formula & symmetry & case & functional & remark & longest distance from Pt to its first shell of neighbours [Å] & strain normal to the (100) plane [%] \\
\hline
CoPt2Ni & Cmmm & biaxially strained by +0.75% in the (100) plane & GGA-PBEsol & not the ground state & 2.704 & -0.563 \\